First-principles data

In3 Se1 in R-3m, No. 166 was studied in r²SCAN+rVV10, where its real part of the dielectric function at 633 nm equals -9.3 and its imaginary dielectric function ε2(633 nm) equals 26.

Within r²SCAN, CaPb in P4/mmm is found to have a real part of the dielectric function at 633 nm of -6.0 and an imaginary dielectric function ε2(633 nm) of 7.1.

Within r²SCAN+rVV10, La2 Se4 Sr1 Y1 in P2/m, No. 10 is found to have a real part of the dielectric function at 633 nm of -0.57 and an imaginary dielectric function ε2(633 nm) of 3.0.

Within r²SCAN, B4 Cr2 V1 W3 in Amm2, No. 38 is found to have a real part of the dielectric function at 633 nm of 0.38 and an imaginary dielectric function ε2(633 nm) of 20.

Y5Ru in P4/mmm was studied in r²SCAN, where its real part of the dielectric function at 633 nm equals -0.80 and its imaginary dielectric function ε2(633 nm) equals 16.

Hf2 S2 Se1 in Immm, No. 71 was studied in r²SCAN, where its real part of the dielectric function at 633 nm equals 4.2 and its imaginary dielectric function ε2(633 nm) equals 4.2.

Within r²SCAN+rVV10, Ba2 Bi5 Ga1 in I4mm, No. 107 is found to have a real part of the dielectric function at 633 nm of -2.4 and an imaginary dielectric function ε2(633 nm) of 21.

Within r²SCAN, Cr1 Fe2 V3 in P4/mmm, No. 123 is found to have a real part of the dielectric function at 633 nm of 8.5 and an imaginary dielectric function ε2(633 nm) of 24.

Within r²SCAN, Cu3BSe4 in I-42m is found to have a real part of the dielectric function at 633 nm of -1.3 and an imaginary dielectric function ε2(633 nm) of 1.6.

Ba2 Bi1 Hf1 O6 in I4/m, No. 87 was studied in r²SCAN, where its real part of the dielectric function at 633 nm equals 5.2 and its imaginary dielectric function ε2(633 nm) equals 0.71.

Within r²SCAN, Al1 Ca2 Ge4 Zn3 in P-4m2, No. 115 is found to have a real part of the dielectric function at 633 nm of 14 and an imaginary dielectric function ε2(633 nm) of 20.

Within r²SCAN+rVV10, Ba1 Sb3 Zn3 in P6_3/m, No. 176 is found to have a real part of the dielectric function at 633 nm of 11 and an imaginary dielectric function ε2(633 nm) of 4.0.

N1 O1 Zr4 in C2/c, No. 15 was studied in r²SCAN, where its real part of the dielectric function at 633 nm equals -0.44 and its imaginary dielectric function ε2(633 nm) equals 18.

Ir1 Rh2 Zn1 in P4/mmm, No. 123 was studied in r²SCAN, where its real part of the dielectric function at 633 nm equals -13 and its imaginary dielectric function ε2(633 nm) equals 38.

Ag7 Pt3 in Amm2, No. 38 was studied in r²SCAN, where its real part of the dielectric function at 633 nm equals -8.0 and its imaginary dielectric function ε2(633 nm) equals 18.

Within r²SCAN, Cr1 Zn1 Zr2 in P4/mmm, No. 123 is found to have a real part of the dielectric function at 633 nm of 2.5 and an imaginary dielectric function ε2(633 nm) of 23.

Within r²SCAN, Al1 Au2 Sr1 in Pnma, No. 62 is found to have a real part of the dielectric function at 633 nm of -6.2 and an imaginary dielectric function ε2(633 nm) of 16.

Within r²SCAN, α-Ti2Be17 is found to have a real part of the dielectric function at 633 nm of -0.07 and an imaginary dielectric function ε2(633 nm) of 18.

Within r²SCAN, Cu1 Ga2 Zr1 in P4/mmm, No. 123 is found to have a real part of the dielectric function at 633 nm of 7.2 and an imaginary dielectric function ε2(633 nm) of 15.

Within r²SCAN, Mg3 Pt4 Ti1 in Pmma, No. 51 is found to have a real part of the dielectric function at 633 nm of -0.69 and an imaginary dielectric function ε2(633 nm) of 25.

Cu1 Ga1 Rh2 in Fm-3m, No. 225 was studied in r²SCAN, where its real part of the dielectric function at 633 nm equals -1.8 and its imaginary dielectric function ε2(633 nm) equals 18.

Within r²SCAN, Ga1 Rh1 Ru1 V1 in P4mm, No. 99 is found to have a real part of the dielectric function at 633 nm of 13 and an imaginary dielectric function ε2(633 nm) of 28.

Within r²SCAN, Au4 Ba5 Zn1 in P4/mmm, No. 123 is found to have a real part of the dielectric function at 633 nm of -3.0 and an imaginary dielectric function ε2(633 nm) of 6.3.

Within r²SCAN, Fe2Si (diiron silicide) in P4/mmm, No. 123 is found to have a real part of the dielectric function at 633 nm of 4.0 and an imaginary dielectric function ε2(633 nm) of 23.